Q: What does DFT-PBEsol give for BiSbZr2 in No. 160 ([0001] axis strained by -2.25%, remaining dimensions unchanged) (remark: without LO-TO splitting)?
A: The highest-frequency Γ mode without LO–TO splitting is 229 1/cm.

Task: estimate the DFT (LDA) result for C15 TaV2 in No. 227 (-2% uniaxial deformation along [110]).
Answer: density of electronic states g(E) within roughly 0.2 eV on either side of the Fermi level 1.470 states/eV per atom

Task: estimate the DFT-HSE06 result for Al3Pt2Sc in No. 191.
Answer: density of electronic states g(E) within roughly 0.2 eV on either side of the Fermi level 0.363 states/eV per atom

Q: What does DFT-HSE06 give for L10 FePt in P4/mmm (+3% uniaxial strain along [100], other dimensions held) (remark: without LO-TO splitting)?
A: The highest-frequency Γ mode without LO–TO splitting is 219 1/cm.

Task: estimate the DFT-PBEsol result for AuNi2 in No. 139.
Answer: density of electronic states g(E) within roughly 0.4 eV on either side of the Fermi level 1.356 states/eV per atom, near-E_F spin polarization -58.71 %, Voigt–Reuss–Hill shear modulus 59.26 GPa, isotropic Young's modulus in the Voigt–Reuss–Hill (VRH) scheme 161.8 GPa, frequency of the highest optical mode at Γ in the computed cell 253.9 1/cm and largest on-site spin moment 0.564 Bohr magnetons

Task: estimate the DFT-HSE06 result for Al2InN6Sc2Y in No. 8.
Answer: calculated VBM–CBM gap 2.20 eV

Q: What does BEEF-vdW give for Br6CdCs2Sn in No. 225?
A: The formation energy per atom is -1.45 eV per atom.

Task: estimate the DFT-PBEsol result for AsBi4Ga4In in No. 160.
Answer: bulk modulus B 43 GPa

Q: What does rSCAN give for ZrNbVN3 in P6322?
A: The magnetic moment is 0.11 Bohr magnetons per atom.

Q: What does DFT-r2SCAN give for Lu2NbPO8 in P-42m?
A: The total (electronic + ionic) dielectric constant is 15.9.

Task: estimate the rVV10 result for SrPb2O2F2 in C2/m.
Answer: bulk modulus B 33 GPa

Q: What does MN12-SX give for HfS3Se3Zr2 in No. 156?
A: The calculated direct band gap is 2.189 eV.

Q: What does DFT-PBEsol give for K5NaO2S in No. 8?
A: The formation energy per atom is -1.05 eV per atom.

Q: What does HISS+SOC give for TiNbAu in P4/nmm?
A: The density of electronic states g(E) within roughly 0.2 eV on either side of the Fermi level is 0.605 states/eV per atom.

Q: What does PET-OMAD-S+D3(BJ) (machine-learned potential) give for MgS2Zn in No. 122?
A: The lattice thermal conductivity (κ_xx + κ_yy + κ_zz)/3 at room temperature is 12.81 W m⁻¹ K⁻¹, the lattice contribution to the thermal conductivity normal to the c axis at room temperature is 12.82 W m⁻¹ K⁻¹, the lattice contribution to the c-axis thermal conductivity at room temperature is 12.79 W m⁻¹ K⁻¹ and the average κ_L at room temperature (isotopically pure) is 13.18 W m⁻¹ K⁻¹.

Q: What does DFT (LDA) give for La2Sc2Ge2N in I4/mmm?
A: The formation energy per atom is -1.31 eV per atom.